Computed values

Q: What does RPBE ΔSCF on r²SCAN+rVV10 geometries give for a C atom (bonded to 3 H, and to Ir of the surface) of intact adsorbed CH3 on Ir(111) slab with a p(2×2) array of O adatoms in threefold fcc positions (¼ monolayer) (0.98 nm⁻² coverage)?
A: The C 1s BE (vs. EF, one-point calibration to experiment) is 282.51 eV.

Q: What does optB88-vdW//rev-vdW-DF2 give for adsorbed Al(CH₃)₂Cl on the aluminum-terminated (110) surface of Al₃Ti already bearing 3.6 CH₃CH(CH₃)O per square nanometer (A = 1.4 nm²) (remark: the same calculation in rev-vdW-DF2 missed its lab check on clean surfaces; the layer rearranges into a higher form than its reference, and a lower one may exist; an adsorbed state may be short-lived)?
A: The Ead (negative = bound) is -1.15 eV.

Q: What does r²SCAN give for Tiᵢ migration in iridium monosilicide (No. 62) (lattice parameters b < a < c) (remark: not checked against measurements)?
A: The Em along [010] is 1.31 eV, the Em in the (100) plane is 1.38 eV, the migration energy for three-dimensional diffusion is 1.86 eV, the solution energy at the highest saddle point, relative to bulk Ti is 2.30 eV, the relative energy of the true interstitial configuration, referenced to the most stable configuration with the atom on a host site is 0.48 eV and the direct interstitial hopping barrier (no intermediate substitutional configuration) is 0.90 eV.

Q: What does r²SCAN give for an O atom (bonded to 3 In; 2.46 Å from the defect) at interstitial H (charge -1; as a hydroxyl; nearest metals In at 2.5 Å, In at 2.5 Å, In at 2.8 Å, In at 3.0 Å and In at 3.3 Å) in amorphous In-Ga oxide (In:Ga = 3:1) (remark: not checked against measurements; a learned potential made the glass; it may ionize in a larger cell; metals trap two of the electrons, and in HSE06 such forms are almost never as stable as charge +1; includes a lasting rearrangement of the glass; without the cell's charged background, about 0.2 eV higher per unit of positive charge; with the core hole its sign may differ)?
A: The initial-state O 1s core-level binding energy shift relative to the O average in the defect-free film is -0.43 eV and the initial-state chemical shift of the O 1s XPS binding energy from the same atom's defect-free value is -0.33 eV.

Q: What does HSE06-D3(BJ)//r²SCAN+rVV10 give for the etch step *Sn + *OH + HCl(g) → *Sn-Cl + H2O(g) (HCl turning OH into H2O; once the site has reacted with 1 HCl) on rutile-structured SnO₂ (110) surface without adsorbates (in-plane cell area of 1.29 nm²) (remark: not checked against measurements; a better way to the gas may need less; no saddle was found; sensitive to the slab's thickness)?
A: The max(E_later − E_earlier) over all pairs of states on the reaction pathway, desorption included is 2.09 eV.

Q: What does HSE06 ΔSCF on r²SCAN+rVV10 geometries give for a C atom (bonded to 3 H and C; one of 3 alike) of intact adsorbed (3-aminopropyl)triethoxysilane on hydroxylated m-ZrO₂(1̄11) at a bridging OH coverage of 4.5 nm⁻² (0.75 nm⁻² coverage) (remark: not checked against measurements; a bond of the surface opens)?
A: The core-level C 1s binding-energy shift (relative to C bonded to 3 H and C in gaseous APTES) is -0.30 eV.

Task: estimate the ωB97M-V/C-PCM//B3LYP-D4 with no outer waters and a literature proton hydration energy result for the formation of neutral [Ca(C₂O₄)(H₂O)₆] and H⁺ from the [Ca(C₂HO₄)(H₂O)₆]⁺ cation in water (ligand, in any protonation state: oxalate) (remark: the same calculation in ωB97M-V/SMD missed its lab check).
Answer: dissociation constant (pKa, 25 °C) 4.3

Q: What does PW6B95-D3(BJ)//ωB97X-D3(BJ) give for the gas-phase formation of Sc(CH₃O)₂Cl and HCl from Sc(CH₃O)Cl₂ and CH₃OH by protonolysis (remark: the same calculation in ωB97M-V missed its lab check on transition metals' reaction enthalpies)?
A: The molar reaction enthalpy ΔrH at T = 298 K is 29.2 kJ/mol.

Task: estimate the PBEsol on HSE06 geometries result for Si_{P} in indium monophosphide (charge 0, spin 1/2, about Cs symmetry, nucleus: P with 4 In at 2.56 to 2.59 Å, 4.14 Å from the atom with the most spin, mean of 2 alike) (remark: sensitive to the k-mesh; the isotropic part lacks core polarization; in a test radical the isotropic part was over 25% off the all-electron value).
Answer: A_iso(³¹P) 17.6 MHz and anisotropic part of the ³¹P hyperfine tensor, (A∥ − a_iso)/2 16.5 MHz

Task: estimate the PBEsol ΔSCF on r²SCAN+rVV10 geometries result for a surface O atom (bonded to H and Si, and to Zr of the adsorbate; donating an H bond to O; 0.1 Å above the adsorbate-free surface's top heavy atom) beside intact adsorbed Zr(NMe2)4 on 4H-SiC(0001), with one OH on each top Si atom (coverage 1.02 per nm²) (remark: its lab check passed, but had no case like this; an idealized termination; at best metastable, as a reacted form is lower).
Answer: binding energy Eb of the oxygen 1s level with respect to the vacuum level of the surface without adsorbates (calibrated to one measured line) 536.73 eV

Task: estimate the rev-vdW-DF2 result for the band of the C-C stretch of CH3 bonded to C (mixed with the C-C stretch of C bonded to three C and Ru; the lower in wavenumber of 2 such; one mode per cell) at the reacting site after the step Ru(dmbd)(CO)3 → Ru(dmbd)(CO)2* + CO* (dmbd = 2,3-dimethylbutadiene) on clean Al(111) (simulation cell of 1.1 nm²) (remark: such values missed their lab check in r2SCAN+rVV10; the product may have lower forms).
Answer: band position (harmonic approximation) 718 cm-1

Task: estimate the r²SCAN+rVV10 result for an O atom (in C6H15O3Si; bonded to C and Si, and to Hf of the surface; O-C 1.45 Å, O-Si 1.63 Å, O-surface Hf 2.68 Å) of reacted Si(OEt)4 (split into C6H15O3Si (on Hf and O) and C2H5O (on Hf)) on clean monoclinic HfO₂(001) slab (0.95 nm⁻² coverage) (remark: the surface is metastable, as it has a lower form; other products may be lower).
Answer: vertical offset Δz from the highest non-H atom of the pre-adsorption surface 1.3 Å

Q: What does r²SCAN molecular dynamics give for one impact of a neutral 35 eV Ar atom on two-dimensional WSe₂ monolayer (θi = 0° from the normal, aim point 0.1 Å off the center of the widest top-layer gap, impact parameter b = 1.81 Å (top Se) and 1.94 Å (top Se), T_slab = 0 K, depth = 0 at the topmost host atom, positive downward) (remark: one trajectory, not a mean)?
A: The total kinetic energy of the slab atoms after 306 fs is 10.57 eV and the total kinetic energy of the slab atoms after 348 fs is 9.03 eV.

Q: What does r²SCAN give for the recoil ejection of F from the surface of Si(110) with an on-top H monolayer (one per top Si) in which F replaces H at an areal density of 0.8 nm⁻² (topmost F, bonded to 1 surface Si atom, initial velocity along the outward normal, 1.25 nm² supercell, T = 0 K) (remark: Bader's method divides the host's own bonds unreliably)?
A: The average QTAIM charge of the Si atoms directly bonded to it before the impulse is 0.87 e.

Q: What does rev-vdW-DF2 give for an ordered monolayer of the thiol C4H10S (R-SH → RS* + H*, R = butyl, H* on a surface anion) on uncoated GaN(101̄0) substrate (molecules packed at 3.04 per nm², 1 to a cell) (remark: this kind of calculation missed its lab check; such tilts were far too large)?
A: The chain tilt with respect to the substrate normal is 67 deg.

Q: What does RPBE//rev-vdW-DF2 give for chlorine-assisted abstraction NH₃* + Cl* → NH₂* + HCl* on Rh(211) precovered with 5.6 Cl per nm² (A = 1.07 nm²) (remark: the layer rearranges into a higher form than its reference, and a lower one may exist)?
A: The energy barrier measured from the isolated adsorbed reactants is 1.56 eV and the reverse activation barrier from the separately adsorbed products is 0.41 eV.

Task: estimate the r²SCAN result for a Ga atom (bonded to 5 O at 1.84 to 2.27 Å) in amorphous InGaO_x (In/Ga = 1/5) (sample 5, generated by quenching, no defect introduced) (remark: such values missed their lab check; a learned potential made the glass; the sign means little, as η is near 1).
Answer: ⁷¹Ga NMR quadrupolar coupling parameter C_Q 17.4 MHz and EFG asymmetry parameter η 1

Q: What does r²SCAN+rVV10 give for the band of the Si-O stretch of O bonded to Si and Sn (mixed with the Sn-O stretch of O bonded to Si and Sn; one mode per cell) at the reacting site after the step Sn-O-H* + HfCl4 → Sn-O-HfCl3* + HCl (earlier: SnCl4 binds at O-H and loses Cl as HCl, then H2O replaces the grafted group's Cl with OH, releasing HCl (three times)) on alpha-cristobalite SiO₂ (101) surface carrying 4.9 × 10¹⁴ single silanols/cm² (simulation cell of 1.6 nm²) (remark: not checked against measurements; the product may have lower forms)?
A: The IR intensity per cell from the dynamic dipole normal to the surface is 280 km/mol.

Task: estimate the r²SCAN+rVV10//rev-vdW-DF2 result for the reaction ZrBr4* + AlH2* → AlH2Br* + ZrBr3* on Al-terminated D023-ZrAl3(110) (remark: this method puts whole depositions too far uphill).
Answer: ΔE of reaction with adsorbates at infinite separation 0.25 eV

Task: estimate the harmonic transition-state theory on optB88-vdW//rev-vdW-DF2 result for the reaction CH3CH(CH3)NH* → CH3CH(CH3)N* + H* on Al/Cu-terminated η2-CuAl(001) (axes b < c < a) (remark: the same calculation in rev-vdW-DF2 missed its lab check on barriers).
Answer: base-10 logarithm of the forward reaction rate constant in s⁻¹ at 200 °C -0.2, base-10 logarithm of the forward reaction rate constant in s⁻¹ at 300 °C 2.2, base-10 logarithm of the forward reaction rate constant in s⁻¹ at 400 °C 3.9 and log10 of the backward rate constant in site⁻¹ s⁻¹ at 300 °C and unit coverages 6.5

Task: estimate the DD-PBE0 on HSE06 geometries result for F on O's site next to a vacancy of O in HfSiO4 (I41/amd) (charge -2, spin 1/2, about Cs symmetry, nucleus: Hf with 7 O at 2.20 to 2.72 Å and 1 Si at 2.51 Å, with the most spin).
Answer: spin-up minus spin-down electron count in the atom's Voronoi cell 0.449 electrons

Task: estimate the r²SCAN result for Pt_{Zn} in zinc monoxide (most stable configuration of each charge state) (remark: not checked against measurements).
Answer: ΔV_rel (q = +1, EF = EV) 9.2 Å^3, defect relaxation volume in charge state +1 at EF = E_CBM 10.8 Å^3, slope of defect formation energy vs. (001) biaxial tensile strain, charge state +1, Fermi level at VBM -189 meV/%, rate of change of the formation energy with uniaxial-stress tensile strain along [100], q = +1, Fermi energy at the valence band edge, lowest value over orientations -116 meV/% and max. dE_f/dε over orientations (uniaxial stress ∥ [100], tensile ε > 0, q = +1, EF = E_VBM) -17 meV/%

Task: estimate the ωB97X-D3(BJ) result for gaseous MoCpCl3.
Answer: μ 6.43 D

Task: estimate the HSE06 ΔSCF on r²SCAN geometries result for the N_{O}–Zr_{Sc} complex in cubic scandium(III) oxide (No. 206) (charge 0, on the Sc site with 6 O at 2.08 to 2.16 Å, atom: O with 1 Zr at 2.09 Å and 3 Sc at 2.13 to 2.20 Å, 2.1 Å from the defect) (remark: such values missed their lab check).
Answer: O 1s core-level shift relative to the perfect crystal 0.28 eV